formula, system, method, minimum bond length from adsorbed-species oxygen to surface ruthenium [Å], oxygen–hydrogen bond length in the adsorbate [Å]
H2O adsorbed on the Ru(0001) surface with 2.5 preadsorbed acetylacetonate ligands per nm², "1.59 nm² cell, acac: acetylacetonate", rev-vdW-DF2, 2.20, 0.99